We ran GGA-PBEsol on a (001) film of RuFeIr3 (about 10 Å thick (on the ordered crystal's own axes), with Co for the outermost Ir) and found that its work function is 4.91 eV.